Relaxed structures from a DFT study of randomly placed Ag atoms on Al sites in Al (Fm-3m); 5.8 per 100 lattice sites

They can include metastable forms, forms that only their symmetry keeps from distorting, and reference structures, such as a clean host or a free molecule. Many lattices were held, and may come from another functional. Learned potentials proposed many of the starting structures, and made any amorphous part.

A periodic cell (12 Ag and 196 Al atoms), relaxed in PBEsol with the lattice free:
208
Lattice="4.0376 -10.044 10.0745 4.0047 -8.0128 -12.0539 14.0728 6.0169 0.014" pbc="T T T"
Al 6.004 -8.012 -10.04
Al 8.02 -6.02 -10.036
Al 12.042 -5.999 -10.021
Al 10.018 -3.974 -10.02
Al 14.055 -4.007 -10.026
Al 18.076 -4.01 -10.024
Al 16.073 -2 -10.023
Al 6.025 -10.019 -8.027
Al 10.046 -10.025 -8.03
Al 4.001 -8.029 -8.015
Al 8.017 -8.022 -8.022
Al 12.06 -8.02 -8.021
Al 6.008 -6.016 -8.032
Al 10.039 -6.018 -8.028
Al 14.06 -6.03 -8.012
Al 18.087 -6.015 -8.015
Ag 8.004 -4.045 -8.006
Al 12.061 -4.013 -8.029
Al 16.068 -4.017 -8.023
Al 14.072 -1.993 -8.013
Al 16.066 0.003 -8.026
Al 6.027 -12.039 -6.023
Al 10.037 -12.038 -6.009
Al 8.04 -10.029 -6.019
Al 12.063 -10.04 -6.01
Al 6.011 -8.016 -6.015
Ag 10.034 -8.028 -6.015
Al 14.07 -8.022 -5.999
Al 18.096 -8.01 -6.001
Al 4.018 -6.017 -6.018
Al 8.026 -6.023 -6.007
Al 12.049 -6.012 -6.015
Al 16.082 -6.015 -5.997
Al 2.012 -4 -6.02
Al 6.015 -3.998 -6.012
Al 10.039 -4.002 -6.016
Al 14.066 -4.011 -6.011
Al 18.081 -4.015 -6.005
Al 8.039 -2.002 -6.025
Al 12.071 -2.009 -6.005
Al 16.076 -2.012 -6.008
Al 14.067 0.009 -6.02
Al 10.057 -14.04 -3.999
Al 8.038 -12.035 -4.007
Al 12.058 -12.035 -3.998
Al 16.092 -12.045 -3.982
Ag 6.025 -10.031 -4.005
Al 10.064 -10.037 -3.996
Al 14.072 -10.03 -3.982
Al 18.09 -10.021 -3.988
Al 4.01 -8.022 -4.005
Al 8.034 -8.029 -3.993
Al 12.06 -8.019 -4.008
Al 16.075 -8.032 -3.991
Al 20.107 -8.035 -3.988
Al 6.038 -6.006 -4.011
Al 10.042 -6.008 -3.999
Al 14.072 -6.021 -3.993
Al 18.092 -6.023 -3.985
Al 4.013 -4.008 -3.998
Al 8.037 -4.011 -4.003
Al 12.054 -4.02 -4.001
Al 16.077 -4.024 -3.998
Al 6.028 -1.996 -4.01
Al 10.049 -2.008 -4.003
Al 14.077 -2.005 -3.989
Al 8.041 0.004 -4.015
Al 12.05 -0.001 -4.019
Ag 16.071 0 -4
Al 14.07 2.015 -4.005
Al 10.049 -16.042 -1.972
Al 8.041 -14.041 -1.985
Al 12.064 -14.047 -1.99
Al 16.072 -14.046 -1.963
Al 6.034 -12.041 -1.987
Al 10.036 -12.042 -1.987
Al 14.073 -12.038 -1.984
Ag 18.104 -12.031 -1.969
Al 8.051 -10.031 -1.989
Al 12.071 -10.02 -1.998
Al 16.076 -10.038 -1.973
Al 20.102 -10.028 -1.971
Al 6.012 -8.018 -1.99
Al 10.052 -8.026 -1.983
Al 14.071 -8.02 -1.978
Al 18.099 -8.015 -1.977
Al 4.019 -6.026 -1.995
Al 8.034 -6.023 -1.999
Al 12.066 -6.026 -1.986
Al 16.089 -6.012 -1.982
Al 2.008 -3.998 -2.009
Al 6.018 -4.012 -1.994
Al 10.051 -4.011 -1.991
Al 14.076 -4.014 -1.983
Al 18.086 -4.013 -1.976
Al 4.007 -2.003 -2.003
Ag 8.044 -1.995 -1.994
Al 12.077 -2.001 -1.994
Al 16.085 -2.022 -1.981
Al 6.028 0.011 -2.002
Al 10.064 0.004 -1.998
Al 14.064 0.004 -1.993
Al 12.08 2.012 -1.992
Al 14.068 4.008 -1.997
Al 8.033 -16.059 0.032
Al 10.057 -14.047 0.033
Al 8.039 -12.042 0.025
Ag 12.043 -12.024 -0.014
Al 16.094 -12.05 0.035
Al 6.04 -10.034 0.021
Al 10.062 -10.03 0.026
Al 14.077 -10.045 0.032
Al 18.098 -10.033 0.045
Al 4.019 -8.032 0.012
Al 8.036 -8.025 0.004
Al 12.06 -8.022 0.032
Ag 16.09 -8.028 0.032
Al 20.114 -8.033 0.042
Al 6.04 -6.011 0.021
Al 10.051 -6.018 0.022
Al 14.072 -6.022 0.032
Al 18.107 -6.018 0.032
Al 4.012 -4.008 0
Al 8.041 -4.012 0.01
Al 12.06 -4.015 0.02
Al 16.079 -4.022 0.036
Al 2.004 -1.995 0.008
Al 6.034 -1.999 0.017
Al 10.057 -2.009 0.022
Al 14.072 -2.009 0.023
Al 4.019 -0.002 0.004
Al 8.047 0.009 0.012
Al 12.053 -0.001 0.02
Ag 16.075 -0.004 0.021
Al 6.02 2.007 0.023
Al 10.055 2.002 0.013
Al 14.08 2.004 0.018
Al 12.066 4.011 0.012
Al 14.069 6.016 0.013
Al 8.036 -14.048 2.044
Al 6.043 -12.034 2.035
Al 10.06 -12.045 2.035
Al 8.06 -10.029 2.027
Al 12.08 -10.037 2.034
Al 16.098 -10.029 2.042
Al 6.034 -8.024 2.026
Al 10.059 -8.03 2.031
Al 14.078 -8.023 2.04
Al 4.029 -6.025 2.019
Al 8.048 -6.029 2.029
Al 12.062 -6.026 2.044
Al 16.09 -6.022 2.046
Al 2.016 -4.013 2.022
Al 6.023 -4.016 2.002
Al 10.054 -4.016 2.019
Al 14.079 -4.02 2.035
Al 18.097 -4.02 2.036
Al 4.024 -2.005 2.027
Al 8.049 -2.001 2.026
Al 12.067 -2.015 2.043
Al 16.083 -2.018 2.038
Al 6.036 0.001 2.015
Al 10.06 -0.008 2.018
Al 14.073 -0.004 2.034
Al 12.071 2.003 2.025
Ag 14.118 -12.021 2.077
Al 18.116 -8.018 2.059
Al 8.055 -12.041 4.048
Al 6.042 -10.033 4.04
Al 10.075 -10.042 4.042
Al 4.023 -8.037 4.029
Al 8.054 -8.037 4.047
Al 6.04 -6.026 4.037
Al 10.056 -6.02 4.048
Al 14.076 -6.027 4.05
Al 4.021 -4.018 4.028
Ag 8.021 -4.016 4.006
Al 12.075 -4.026 4.047
Al 10.052 -2.021 4.041
Al 14.073 -2.014 4.047
Al 12.067 -0.009 4.046
Al 16.093 -0.014 4.045
Al 14.083 -10.038 4.054
Al 12.069 -8.033 4.051
Al 16.099 -8.034 4.06
Al 18.106 -6.025 4.055
Al 16.085 -4.02 4.055
Al 6.041 -8.03 6.046
Al 4.035 -6.025 6.039
Al 8.055 -6.021 6.049
Al 6.048 -12.029 6.054
Al 8.06 -10.035 6.058
Al 10.065 -8.038 6.059
Al 14.094 -8.039 6.067
Al 12.077 -6.038 6.065
Al 16.093 -6.021 6.066
Ag 10.081 -4.03 6.071
Al 14.088 -4.022 6.056
Al 18.106 -4.022 6.061
Al 12.07 -2.016 6.061
Al 16.089 -2.016 6.06
Al 6.041 -10.043 8.067
Al 4.028 -8.038 8.058
Al 8.048 -8.036 8.063
Al 12.077 -8.026 8.078
Al 10.068 -6.036 8.076
Al 14.087 -6.037 8.072
Al 16.096 -4.022 8.069

A periodic cell (12 Ag and 196 Al atoms), relaxed in PBEsol with the lattice free:
208
Lattice="4.0968 -8.0179 -12.0415 -12.0467 4.0979 -8.0056 8.0055 12.045 -4.089" pbc="T T T"
Al 0.055 8.124 -24.131
Al -1.951 4.113 -22.122
Al 0.049 6.1 -22.106
Al -5.949 -1.914 -20.075
Al -3.932 0.08 -20.072
Al -1.95 2.101 -20.09
Ag -3.986 4.1 -20.111
Al 0.073 4.097 -20.106
Al -1.961 6.102 -20.098
Al 2.059 6.098 -20.12
Al 0.044 8.115 -20.12
Al -3.94 -1.925 -18.067
Al -5.966 0.09 -18.056
Al -1.932 0.072 -18.066
Al -3.961 2.097 -18.083
Al 0.066 2.072 -18.087
Al 4.055 2.059 -18.109
Al 6.083 4.048 -18.119
Ag -1.929 4.088 -18.072
Al 2.068 4.08 -18.1
Al -3.981 6.096 -18.094
Al 0.048 6.096 -18.105
Al 4.067 6.068 -18.123
Al -1.974 8.111 -18.109
Al 2.053 8.1 -18.123
Ag 0.035 10.109 -18.112
Al -5.951 -3.928 -18.05
Al -7.958 -1.914 -18.047
Ag 0.074 -3.963 -16.064
Al -3.952 -3.947 -16.05
Al 2.087 -1.975 -16.056
Al -5.956 -1.933 -16.052
Al -1.941 -1.946 -16.058
Al 4.078 0.027 -16.094
Al -3.96 0.074 -16.066
Al 0.06 0.063 -16.076
Ag 6.052 2.026 -16.083
Al -5.975 2.092 -16.068
Al -1.952 2.075 -16.068
Al 2.047 2.057 -16.076
Al 8.075 4.022 -16.118
Al -3.973 4.096 -16.058
Al 0.05 4.077 -16.077
Al 4.062 4.06 -16.097
Al -5.988 6.109 -16.077
Al -1.973 6.105 -16.087
Al 2.035 6.087 -16.101
Al 6.071 6.056 -16.119
Al -3.989 8.118 -16.096
Al 0.03 8.097 -16.099
Al 4.045 8.08 -16.109
Al -1.992 10.121 -16.093
Al 2.031 10.105 -16.107
Al -7.977 0.087 -16.043
Al 2.071 -3.987 -14.051
Al 4.078 -1.969 -14.065
Al 8.101 -1.984 -14.08
Al -1.952 0.047 -14.054
Al 2.059 0.035 -14.067
Al 6.079 0.026 -14.095
Al 4.058 2.034 -14.071
Al 8.083 2.027 -14.084
Al -7.989 2.088 -14.052
Al -3.966 2.078 -14.06
Al 0.044 2.053 -14.067
Al 6.063 4.032 -14.089
Al 10.084 4.025 -14.118
Al -5.99 4.092 -14.052
Al -1.978 4.077 -14.061
Al 2.05 4.055 -14.07
Al 8.058 6.032 -14.118
Al -3.99 6.099 -14.072
Al 0.022 6.082 -14.083
Al 4.049 6.06 -14.094
Al -5.993 8.117 -14.078
Al -1.993 8.107 -14.086
Al 2.027 8.085 -14.089
Al 6.047 8.062 -14.104
Al -4.008 10.113 -14.081
Al 0.012 10.096 -14.085
Al 4.041 10.08 -14.105
Al -2.012 12.117 -14.097
Al 0.066 -5.993 -14.041
Al -1.944 -3.97 -14.042
Al 0.066 -1.96 -14.042
Al -3.949 -1.95 -14.045
Al -5.97 0.07 -14.044
Al 4.078 -4.016 -12.055
Al 2.067 -1.996 -12.062
Al 6.08 -2.006 -12.059
Ag 4.053 0.024 -12.059
Al 2.034 2.047 -12.053
Al 6.064 2.035 -12.073
Al -5.994 2.072 -12.054
Al -1.981 2.064 -12.053
Al 8.08 4.028 -12.1
Al -4 4.082 -12.052
Al 0.017 4.064 -12.063
Al 4.045 4.057 -12.079
Al 6.054 6.043 -12.095
Al 10.071 6.027 -12.116
Al -6.021 6.101 -12.057
Al -2.003 6.088 -12.07
Al 2.03 6.067 -12.077
Al 8.056 8.041 -12.113
Al -4.015 8.109 -12.064
Al 0.003 8.086 -12.081
Al 4.032 8.062 -12.092
Al -6.035 10.123 -12.06
Al -2.014 10.106 -12.08
Al 2.013 10.089 -12.096
Al -4.033 12.125 -12.083
Al -0.007 12.107 -12.095
Al -2.028 14.134 -12.096
Al 2.072 -6.004 -12.04
Al 0.057 -3.99 -12.035
Al -1.956 -1.97 -12.037
Al 0.034 0.042 -12.042
Al -7.998 0.075 -12.03
Al -3.982 0.054 -12.034
Al -10.015 2.092 -12.032
Al -8.024 4.107 -12.036
Al 4.074 -1.992 -10.052
Al 2.039 0.022 -10.051
Al 4.05 2.026 -10.059
Al 6.055 4.022 -10.081
Al 2.029 4.056 -10.06
Al 4.035 6.042 -10.087
Al 8.05 6.029 -10.1
Al -4.007 6.089 -10.054
Al 0.002 6.073 -10.066
Al 6.032 8.043 -10.098
Al 10.055 8.03 -10.113
Al -6.022 8.109 -10.052
Al -2.014 8.086 -10.069
Al 2.02 8.068 -10.075
Al -4.034 10.116 -10.057
Al -0.011 10.087 -10.084
Al 4.025 10.076 -10.106
Al -2.02 12.111 -10.093
Al 1.999 12.089 -10.098
Al -0.017 14.116 -10.091
Al 2.07 -4.011 -10.039
Al 0.051 -1.984 -10.036
Al -1.979 0.045 -10.035
Al 6.068 0.014 -10.048
Al -5.987 0.058 -10.023
Al 0.026 2.042 -10.047
Ag -8.016 2.082 -10.037
Al -3.983 2.057 -10.033
Al -10.038 4.092 -10.014
Al -6.004 4.084 -10.03
Al -2.002 4.063 -10.047
Al -8.023 6.101 -10.043
Al 2.031 2.041 -8.053
Al 4.035 4.036 -8.067
Al 6.034 6.044 -8.075
Al 2.015 6.06 -8.06
Al 8.042 8.046 -8.095
Al 0 8.072 -8.056
Al 4.022 8.052 -8.091
Al -2.032 10.091 -8.07
Al 2.002 10.071 -8.09
Al 6.032 10.062 -8.104
Al -0.015 12.083 -8.077
Al 4.006 12.069 -8.099
Al 1.988 14.08 -8.095
Al -1.965 -1.981 -8.023
Al 2.051 -1.999 -8.043
Al -3.989 0.043 -8.024
Al 0.022 0.032 -8.039
Al 4.053 0.01 -8.044
Al -1.989 2.05 -8.033
Al -6.004 2.063 -8.014
Al -8.038 4.094 -8.026
Al -4.009 4.067 -8.045
Al 0.011 4.051 -8.048
Al -6.022 6.085 -8.031
Al -2.012 6.071 -8.047
Al -4.022 8.095 -8.045
Al 4.037 2.03 -6.053
Al 2.003 4.041 -6.054
Al 6.025 8.04 -6.074
Al 1.992 8.072 -6.071
Al 8.027 10.04 -6.097
Ag 4.013 10.06 -6.109
Al 5.992 12.059 -6.086
Al 0.03 -1.999 -6.04
Al -1.991 0.034 -6.015
Ag 2.039 0.014 -6.031
Al -3.997 2.045 -6.031
Al 0.003 2.039 -6.034
Al -6.03 4.068 -6.034
Al -2 4.054 -6.036
Ag 4.004 6.029 -6.045
Al -4.018 6.072 -6.034
Al -0.015 6.051 -6.04
Al -2.015 8.068 -6.042
Al 4.019 4.01 -4.055
Al 3.996 8.049 -4.068
Al 6.006 10.039 -4.072
Al 0.019 0.006 -4.022
Al -2.006 2.028 -4.027
Al 2.019 2.025 -4.028
Al 0.008 4.03 -4.03
Al 1.992 6.043 -4.039
Ag -0.02 2.001 -2.029
Ag 2.024 4.06 -2.026

A periodic cell (12 Ag and 196 Al atoms), relaxed in PBEsol with the lattice free:
208
Lattice="-0.0029 8.0442 12.0297 -0.0057 -12.0663 8.0197 16.075 0.0036 -0.0062" pbc="T T T"
Al 8.048 -0.006 0
Al 16.072 0.006 0
Al 0.002 -2.001 2.014
Al 4.018 -2.004 2.007
Al 8.033 -1.999 2.008
Ag 12.048 -2.001 2.002
Al 2.003 0.011 2.009
Al 6.038 0.017 1.999
Al 10.04 0.012 2.005
Al 14.072 0.011 2.009
Al 2.012 -6.027 4.017
Al 6.027 -6.031 4.011
Al 14.058 -6.018 4.004
Al 4.017 -4.017 3.996
Al 8.038 -4.018 3.996
Al 12.058 -4.016 4.012
Al 16.066 -4.017 3.993
Al 2.009 -2.004 4.006
Al 6.027 -2.009 4.013
Al 10.042 -2.003 4.016
Al 14.065 -2.002 4.005
Al -0.002 -0.002 4.005
Al 4.018 -0.001 4.011
Al 8.042 0.007 4.009
Al 12.05 0.009 4.016
Al 2.017 2.005 4.009
Al 6.04 2.022 4.002
Al 10.046 2.007 4.011
Al 14.05 2.008 4.008
Al 2.01 -8.041 6.014
Al 6.017 -8.043 5.99
Al 10.035 -8.045 5.99
Al 14.067 -8.043 6.002
Al 0.006 -6.035 6.003
Al 4.027 -6.042 5.99
Al 8.024 -6.03 6.005
Al 12.037 -6.042 6.01
Al 2.009 -4.035 6.001
Al 6.028 -4.024 6.01
Al 10.036 -4.025 5.998
Al 14.061 -4.018 6.005
Ag 0.008 -2.002 6.015
Al 4.019 -2.009 6.009
Al 8.027 -2.012 6.014
Al 12.046 -2.013 6.022
Al 2.016 0.002 6.007
Al 6.024 -0.003 6.005
Al 10.043 -0.007 6.005
Al 14.05 0.01 6.001
Al 0 2.002 6.027
Al 4.017 2.012 6.016
Al 8.038 2.014 6.008
Al 12.053 2.023 6.016
Al 2.011 4.028 6.021
Al 6.026 4.018 6.013
Al 10.044 4.028 6.019
Al 14.063 4.026 6.028
Al 12.054 -12.053 8.015
Al 2.002 -10.054 8.019
Al 6.023 -10.067 8.017
Al 10.041 -10.056 8.019
Al 14.057 -10.051 8.018
Ag 4.01 -8.047 8.016
Ag 8.011 -8.05 7.991
Al 12.059 -8.044 8.02
Al 16.062 -8.049 7.996
Al 2 -6.033 8.009
Al 6.032 -6.024 8.014
Al 10.032 -6.037 8.02
Al 14.053 -6.029 8.006
Ag 3.997 -4.01 8.012
Al 8.045 -4.011 8.015
Al 12.05 -4.023 8.012
Al 16.063 -4.004 7.999
Al 2.009 -2.012 8.019
Al 6.027 -2.008 8.014
Al 10.039 -2.018 8.005
Al 14.052 -2.003 8.018
Al 4.022 0.003 8.009
Al 8.018 0.002 8.005
Al 12.06 0.004 7.994
Al 16.067 0.006 8.015
Al 2.012 2.016 8.014
Al 6.027 2.004 8.018
Al 10.036 2.015 8.012
Al 14.062 2.006 8.023
Al 0.004 4.009 8.027
Al 4.012 4.018 8.021
Al 8.036 4.019 8.013
Al 12.052 4.022 8.022
Al -0.004 -10.054 10.02
Al 4.017 -10.055 10.023
Al 8.029 -10.041 10.021
Al 12.057 -10.049 10.023
Al 2.007 -8.038 10.027
Al 6.013 -8.042 10.029
Ag 10.062 -8.043 10.046
Al 14.062 -8.038 10.023
Ag -0.001 -6.017 9.991
Al 4.019 -6.034 10.031
Al 8.029 -6.041 10.018
Al 12.048 -6.027 10.023
Al 2.008 -4.029 10.022
Al 6.032 -4.037 10.022
Al 10.041 -4.021 10.023
Al 14.056 -4.011 10.024
Al 4.031 -2.007 10.033
Al 8.023 -2.02 10.023
Al 12.044 -2.001 10.027
Al 16.065 -2.005 10.028
Ag 2.007 -0.005 10.025
Al 6.025 -0.002 10.022
Ag 10.012 -0.001 10
Al 14.064 0.003 10.021
Al 4.025 2.01 10.025
Al 8.026 2.021 10.025
Al 12.049 1.999 10.021
Al 16.061 2.016 10.029
Al 2.018 4.021 10.02
Al 6.021 4.028 10.022
Al 10.042 4.03 10.024
Al 14.053 4.019 10.023
Ag 0.004 6.031 10.019
Al 4.022 6.032 10.014
Al 8.031 6.035 10.01
Al 12.045 6.033 10.01
Ag 16.063 -8.054 12.047
Al 4.017 -8.046 12.042
Al 8.029 -8.041 12.045
Al 12.057 -8.036 12.037
Al 2.002 -6.028 12.023
Al 6.026 -6.036 12.021
Al 10.046 -6.021 12.033
Al 14.062 -6.028 12.029
Al -0.001 -4.012 12.041
Al 4.007 -4.02 12.041
Al 8.04 -4.023 12.029
Al 12.055 -4.022 12.028
Al 2.001 -2.025 12.029
Al 6.031 -2.009 12.03
Al 10.043 -2 12.033
Al 14.065 -2.013 12.027
Al -0.005 -0.001 12.032
Al 4.026 0.009 12.042
Al 8.022 0.002 12.031
Al 2.006 2.024 12.029
Al 6.028 2.014 12.033
Al 10.041 2.015 12.033
Al 14.064 2.024 12.025
Al -0.003 4.015 12.039
Al 4.013 4.019 12.026
Al 8.039 4.027 12.029
Al 12.051 4.021 12.02
Al 2.008 6.033 12.038
Al 6.027 6.037 12.026
Al 10.04 6.033 12.019
Al 14.059 6.036 12.03
Al 4.008 8.042 12.024
Ag 12.069 0.003 12.054
Al -0.007 -6.028 14.041
Al 4.009 -6.032 14.024
Al 8.03 -6.029 14.029
Al 12.056 -6.029 14.029
Al 1.995 -4.034 14.033
Al 6.024 -4.019 14.031
Al 10.05 -4.007 14.042
Al 14.064 -4.023 14.025
Al 4.01 -2.021 14.031
Al 8.043 -2.009 14.028
Al 12.055 -2.018 14.039
Al 16.066 -2.004 14.024
Al 2.003 0 14.041
Al 6.032 0.005 14.043
Al 10.039 0.006 14.046
Al 14.06 0.004 14.045
Al -0.005 2.007 14.034
Al 4.015 2.02 14.035
Al 8.04 2.01 14.027
Al 12.046 2.02 14.039
Al 1.998 4.033 14.044
Al 6.027 4.019 14.029
Al 10.04 4.015 14.027
Al 14.067 4.023 14.028
Al 2.007 -6.042 16.023
Al 6.015 -6.03 16.03
Al 10.04 -6.029 16.035
Al 14.063 -6.032 16.026
Al -0.007 -4.018 16.036
Al 4.012 -4.03 16.033
Al 8.03 -4.026 16.031
Al 12.055 -4.024 16.045
Al 2.006 -2.021 16.039
Al 6.024 -2.019 16.037
Al 10.037 -2.01 16.031
Al 14.06 -2.018 16.03
Al 0.001 -0.002 16.045
Al 4.009 -0.002 16.014
Al 8.032 0.002 16.024
Al 12.046 0.004 16.035
Al 10.04 2.01 16.025
Al 2.013 -4.014 18.04
Al 6.017 -4.015 18.043
Al 10.038 -4.021 18.039
Al 14.052 -4.018 18.043
Al 0 -2.012 18.043
Al 4.018 -2.011 18.041
Al 8.029 -2.02 18.036
Al 12.039 -2 18.042
